DFT results

Si in Fd-3m, Ge on Si's site at the Frank partial of vacancy type, Burgers vector 1/3⟨111⟩, line along ⟨110⟩, fault plane (111), core structure: 5/7 ring, with every atom fourfold, one defect per 15.4 Å of line / r²SCAN / nearest-neighbor distance of Ge at the dislocation core, charge state 0 2.42 Å / Löwdin atomic charge of Ge at the dislocation core (defect charge state 0) -0.07 e / distance of the lowest-energy site from the dislocation core centre, charge state 0 3.7 Å / Voronoi excess volume, before segregation, of its most favourable core site at charge 0 9.8 %
an extra Ge atom in porous organosilicate glass (SiCOH) with two methyl groups to three Si, charge 0, mean over cells' lowest sites / r²SCAN (remark: this method missed its lab check; the glass is a bond-switching model) / separation of the germanium atom from its closest neighbor 1.55 Å
C1 Si1 in P6<sub>3</sub>mc, substitutional Ge on the Si site at a pure-edge threading dislocation (b = a), polytype 4H, 1/3⟨11-20⟩(1-100) slip system, ξ = [0001], minimum-energy core among those found, linear defect density of 1 per 10.1 Å / r²SCAN / nearest-neighbor distance of Ge in bulk, q = 0 1.96 Å / q_Löwdin(Ge), bulk, defect charge 0 0.89 e / V<sub>rel</sub> in bulk (charge state 0) 3.0 Å3
Ge atom dissolved interstitially in amorphous Ta<sub>3</sub>N<sub>5</sub>, total cell charge +4, mean over cells of the lowest-energy site / r²SCAN (remark: this method missed its lab check; a learned potential made the glass) / separation of the germanium atom from its closest neighbor 1.82 Å